First-principles data

Q: What does PET-MAD-S 1.6 (machine-learned potential) give for In₆P₃As₂Sb (P3m1)?
A: The E_f is -0.32 eV/atom.

Q: What does DFT-r2SCAN give for CaPdGeSi₂ (I4mm)?
A: The D(E) averaged from about 0.2 eV below to about 0.2 eV above E_F is 0.283 states/eV per atom.